Calculated properties

Au3NbTe4 [P-43m], temperature: 300, bands: hse06, doping: 19
functional: r2SCAN's bands fitted to HSE06's (with spin-orbit coupling)
E$_{g}$ used (HSE06+SOC, < 0 for band overlap): 1.50 eV

Y2GeCl2 [R-3m], temperature: 600, bands: hse06, doping: 20
functional: r2SCAN's bands fitted to HSE06's (with spin-orbit coupling)
E$_{g}$ used (HSE06+SOC, < 0 for band overlap): 0.45 eV

CsCuH$_{2}$ [#15], temperature: 600, bands: hse06, doping: 21
functional: r2SCAN's bands fitted to HSE06's (with spin-orbit coupling)
E$_{g}$ used (HSE06+SOC, < 0 for band overlap): 2.32 eV

SnGe4Te5 [R3m], temperature: 600, bands: hse06, doping: 19
functional: r2SCAN's bands fitted to HSE06's (with spin-orbit coupling)
E$_{g}$ used (HSE06+SOC, < 0 for band overlap): 0.44 eV

Y2SiCl2 [P63mc], temperature: 600, bands: hse06, doping: 20
functional: r2SCAN's bands fitted to HSE06's (with spin-orbit coupling)
E$_{g}$ used (HSE06+SOC, < 0 for band overlap): 0.35 eV

Pb2MgWO6 [R-3], temperature: 600, bands: hse06, doping: 21
functional: r2SCAN's bands fitted to HSE06's (with spin-orbit coupling)
E$_{g}$ used (HSE06+SOC, < 0 for band overlap): 3.21 eV

H$_{4}$Li$_{2}$Mg [#227], temperature: 600, bands: hse06, doping: 21
functional: r2SCAN's bands fitted to HSE06's (with spin-orbit coupling)
E$_{g}$ used (HSE06+SOC, < 0 for band overlap): 4.94 eV

Li2PdH4 [I4/mmm]
functional: r2SCAN's bands fitted to HSE06's (with spin-orbit coupling)
E$_{g}$ used (HSE06+SOC, < 0 for band overlap): 2.37 eV

Ni$_{3}$Rb$_{2}$S$_{4}$ [#69], temperature: 600, bands: hse06, doping: 21
functional: r2SCAN's bands fitted to HSE06's (with spin-orbit coupling)
E$_{g}$ used (HSE06+SOC, < 0 for band overlap): 2.26 eV

H$_{4}$PdSr$_{2}$ [#62], temperature: 600, bands: hse06, doping: 21
functional: r2SCAN's bands fitted to HSE06's (with spin-orbit coupling)
E$_{g}$ used (HSE06+SOC, < 0 for band overlap): 2.52 eV

Sr2GaNbO6 [I4/m], temperature: 600, bands: hse06, doping: 21
functional: r2SCAN's bands fitted to HSE06's (with spin-orbit coupling)
E$_{g}$ used (HSE06+SOC, < 0 for band overlap): 4.97 eV